Simulation summary

Q: What does HSE06 hybrid DFT give for LaMgB3O7 (Cmme)?
A: The calculated electronic band gap is 6.10 eV.

Q: What does HSE06 hybrid DFT give for Li₄Co₃Ti₃Nb₂O₁₆ (#8)?
A: The calculated electronic band gap is 2.78 eV.

Task: estimate the HSE06 hybrid DFT result for HgCd₂Se₂S (#156).
Answer: calculated electronic band gap 0.79 eV

Q: What does HSE06 hybrid DFT give for KAsSe₂ (#9)?
A: The calculated electronic band gap is 2.29 eV.

Task: estimate the DD-r2SCANH with spin-orbit coupling result for SrCa3O4 (Pm-3m).
Answer: calculated electronic band gap 6.38 eV

Q: What does r2SCAN meta-GGA give for Pt₅Ge₂ (#185)?
A: The calculated electronic band gap is 0.00 eV.

Q: What does r2SCAN meta-GGA give for HfRhBi (#216)?
A: The calculated electronic band gap is 0.52 eV.

Task: estimate the HSE06 hybrid DFT result for SrAlSiN₃ (#4).
Answer: calculated electronic band gap 4.61 eV